Computed values

Crystal & Symmetry & System & Functional & Remark & Result \\
\hline
Ge$_2$SnC$_2$ & Imm2 & - & r2SCAN+rVV10 & - & energy of formation 0.76 eV per atom \\
In$_2$TiF$_6$ & P-3m1 & uniaxial strain ε = +2.4% along [1-100] & N12-SX & - & calculated band gap 3.87 eV \\
Nb$_4$W$_2$Mo$_3$ & P-3m1 & - & GGA-PBEsol & - & volume 16.3 Å³ per atom \\
Ba2Os3O8 & C2/m & - & PET-OMat-S (machine-learned potential) & - & bulk modulus 104 GPa \\
C$_5$H$_9$NO$_6$S & P-1 & uniaxial strain ε = -1.5% along [001] & DD-r2SCANH & - & calculated band gap 6.75 eV \\
C$_{12}$H$_{12}$S$_4$ & P2$_1$/c & external pressure of 2 GPa & HSE06+D3(BJ) & - & calculated band gap 2.14 eV \\
Pt4Cu2InGa & P4/mmm & - & r²SCAN & - & density of states within about 0.4 eV of the Fermi level 0.278 states/eV per atom \\
Ag$_2$Au$_5$ & R-3m & - & HSE & doubtful: it includes the strain energy of another functional's geometry & energy of formation -0.02 eV per atom \\